Within DFT (r2SCAN), FeRh6Al5 [Cmmm] is found to have an E_form of -1.02 eV atom⁻¹.

TlPbSbBr6 [P-31c] was studied in r²SCAN+rVV10, where its E_form equals -0.82 eV atom⁻¹.

Ti2Pd3Sb [C2/m] was studied in DFT (r2SCAN), where its E_form equals -0.54 eV atom⁻¹.

Within DFT (r2SCAN), Cu6TeSe2 [C2/c] is found to have an E_form of -0.04 eV atom⁻¹.